Simulation summary

ScTaO₄ (scandium orthotantalate) (Cmmm), (100) in-plane biaxial strain of -3%; MACE-MPA-0 (machine-learned potential); average volume per atom: 11.6 A^3/atom
Hf₂O₁₀Zr₃ (R-3m), (0001) in-plane biaxial strain of +2%; RPBE; hole effective mass (harmonic mean over directions): 0.718 m₀
O₄SbV (I4₁md); DFT-r2SCAN; highest spin magnetic moment among all atomic sites: 1.840 Bohr magnetons
SSnTe (P3m1); DFT (LDA); computed band gap: 0.00 eV
Bi₃InTe₃ (R3m), (0001) in-plane biaxial strain of +2%; optB88-vdW; E_strain: 1.921 meV atom⁻¹; mean in-plane stress σ_∥ (positive = tensile): 0.565 GPa
NbW3Te8 (Pmm2); rev-vdW-DF2; formation energy from the elements: -0.14 eV atom⁻¹
L12 InPt₃; DFT-PBE; lowest q = 0 optical phonon frequency ν_opt (minus sign if imaginary): 94.08 cm^-1
InLa₂Ru₆Si₃ (Pmm2), ε_[001] = +1.5%, uniaxial; DFT-PBEsol (remark: doubtful); E_strain: 1.062 meV atom⁻¹